Calculated properties

We ran r²SCAN with HSE06 band edges on C on As's site in VRuAs in F-43m (in the growth that favours it most) (remark: further charges may be stable) and found that its formation energy with the Fermi level at midgap is 4.57 eV. We ran r²SCAN with HSE06 band edges on a substitutional N impurity at the S site in monoclinic Ga2Cu2SeS3 in #5 (site 2b at 0 0.24 0.5, in the growth that favours it most) (remark: further charges may be stable) and found that its formation energy with the Fermi level at midgap is 1.64 eV.